1. Al₁₂Re (No. 204), (001) slab, 3.7 Å film: DFT-PBEsol density of electronic states g(E) within roughly 0.2 eV on either side of the Fermi level 0.576 states/eV per atom
2. NbCoGe₂ (No. 129), (100) slab, 5.5 Å film: DFT (LDA) density of electronic states g(E) within roughly 0.2 eV on either side of the Fermi level 0.769 states/eV per atom
3. In₃Pt₂La₃ (No. 189), (101̄0) slab, 6.7 Å film: optPBE-vdW (remark: doubtful) density of electronic states g(E) within roughly 0.2 eV on either side of the Fermi level 0.858 states/eV per atom
4. Al₃Ni₂Mn, (110)-oriented film, about 8 Å thick: DFT (r2SCAN) density of electronic states g(E) within roughly 0.2 eV on either side of the Fermi level 0.399 states/eV per atom, spin polarization ratio near the Fermi energy -13.24 %, largest atomic spin magnetic moment 3.728 Bohr magnetons
5. Sc2HfB6 (P6/mmm), (10-10) surface, 4.7 Å film: hybrid DFT (HSE06) density of electronic states g(E) within roughly 0.2 eV on either side of the Fermi level 0.229 states/eV per atom
6. Rh4Ni (Immm), (001) surface, 6.6 Å film: MS0 density of electronic states g(E) within roughly 0.2 eV on either side of the Fermi level 1.356 states/eV per atom, spin polarization ratio near the Fermi energy 2.66 %, largest atomic spin magnetic moment 1.081 Bohr magnetons
7. Sn₂In₂Ag₅ (No. 2): HISS density of electronic states g(E) within roughly 0.2 eV on either side of the Fermi level 0.249 states/eV per atom
8. Ni₃Ti₅ (No. 123): DFT (r2SCAN) density of electronic states g(E) within roughly 0.2 eV on either side of the Fermi level 0.965 states/eV per atom
9. Pt₂MgCa₂ (No. 71), (100) slab, 6.4 Å film: HSEsol density of electronic states g(E) within roughly 0.2 eV on either side of the Fermi level 0.359 states/eV per atom
10. Rh₂Ti, (010)-oriented film, about 12 Å thick, with Ta for the outermost Ti: DFT-PBEsol density of electronic states g(E) within roughly 0.2 eV on either side of the Fermi level 0.568 states/eV per atom
11. Nb₃TaC₂N₂ (No. 187), (112̄0) slab, 4.5 Å film: mBEEF density of electronic states g(E) within roughly 0.2 eV on either side of the Fermi level 0.653 states/eV per atom
12. SnNiPdZr (No. 216), (110) slab, 9.1 Å film: hybrid DFT (HSE06) density of electronic states g(E) within roughly 0.2 eV on either side of the Fermi level 0.458 states/eV per atom
13. ZrCoSi (P4/nmm), (100) surface, 16.7 Å film: r2SCAN+rVV10 density of electronic states g(E) within roughly 0.2 eV on either side of the Fermi level 0.683 states/eV per atom
14. Rh₂WMg (No. 123): DFT (LDA) density of electronic states g(E) within roughly 0.2 eV on either side of the Fermi level 0.587 states/eV per atom, avg. Fermi velocity vF 5.749 10⁵ m/s, arithmetic mean of the Voigt and Reuss shear moduli 107.1 GPa, VRH Young's modulus 271.7 GPa, second-order elastic constant C11 399.8 GPa, second-order elastic constant C12 95.50 GPa
15. La₆PSb₅ (No. 12), (010) slab, 6.8 Å film: DFT (r2SCAN) (remark: doubtful) density of electronic states g(E) within roughly 0.2 eV on either side of the Fermi level 0.503 states/eV per atom
16. half-Heusler NiTiSb: v2-sregTM density of electronic states g(E) within roughly 0.2 eV on either side of the Fermi level 1.029 states/eV per atom, avg. Fermi velocity vF 2.563 10⁵ m/s
17. WNbSi₂C₄ (No. 156), (112̄0) slab, 4.7 Å film: hybrid DFT (HSE06) density of electronic states g(E) within roughly 0.2 eV on either side of the Fermi level 0.146 states/eV per atom
18. ZnAuPdMg (No. 216), (110) slab, 11.1 Å film: DFT-PBEsol (remark: doubtful) density of electronic states g(E) within roughly 0.2 eV on either side of the Fermi level 0.361 states/eV per atom
19. HfTa5W6 (Immm), (001) surface, 6.8 Å film: r2SCAN+SOC density of electronic states g(E) within roughly 0.2 eV on either side of the Fermi level 1.016 states/eV per atom
20. W₄Ti₃ (No. 166), (0001) slab, 6.3 Å film: DFT (r2SCAN) density of electronic states g(E) within roughly 0.2 eV on either side of the Fermi level 1.307 states/eV per atom
21. Ni₅Ru₄V₄ (No. 87), (100) slab, 13.8 Å film: DFT (LDA) density of electronic states g(E) within roughly 0.2 eV on either side of the Fermi level 0.971 states/eV per atom
22. ScAu5 (P-62m), (10-10) surface, 4.3 Å film: DFT-PBEsol (remark: doubtful) density of electronic states g(E) within roughly 0.2 eV on either side of the Fermi level 0.611 states/eV per atom
23. Al₂Mo₂Ti, (100)-oriented film, about 10 Å thick (on the ordered crystal's own axes), with Ge for the outermost Al: DFT-PBEsol density of electronic states g(E) within roughly 0.2 eV on either side of the Fermi level 0.776 states/eV per atom
24. Al₂Ti₆O, (0001)-oriented film, about 9 Å thick (on the ordered crystal's own axes), with Hf for the outermost Ti: HLE17 density of electronic states g(E) within roughly 0.2 eV on either side of the Fermi level 1.160 states/eV per atom
25. PtB (No. 164): HISS+SOC density of electronic states g(E) within roughly 0.2 eV on either side of the Fermi level 0.061 states/eV per atom
26. TaMo4Se10 (P1), sheet, 1 layer: DFT (r2SCAN) density of electronic states g(E) within roughly 0.2 eV on either side of the Fermi level 0.400 states/eV per atom
27. Al₂Y₄O (No. 139), (100) slab, 9.1 Å film: DFT (r2SCAN) density of electronic states g(E) within roughly 0.2 eV on either side of the Fermi level 0.708 states/eV per atom
28. Y8Ti, (100) film, about 10 Å thick ({110} on the underlying cubic axes), with Sc for the outermost Y: v2-sregTM density of electronic states g(E) within roughly 0.2 eV on either side of the Fermi level 2.002 states/eV per atom
29. PdTa₅ (No. 123): TM density of electronic states g(E) within roughly 0.2 eV on either side of the Fermi level 0.981 states/eV per atom
30. Cu₂LiSi (No. 225), (110) slab, 8.0 Å film: DFT-PBEsol density of electronic states g(E) within roughly 0.2 eV on either side of the Fermi level 0.309 states/eV per atom
31. YCuSi3 (P2/m), (110) surface, 8.4 Å film: DFT-PBEsol density of electronic states g(E) within roughly 0.2 eV on either side of the Fermi level 0.230 states/eV per atom
32. Zn₂Mg₃Sr₄, (110)-oriented film, about 8 Å thick (on the ordered crystal's own axes), with Ga for the outermost Zn: DFT (r2SCAN) density of electronic states g(E) within roughly 0.2 eV on either side of the Fermi level 0.997 states/eV per atom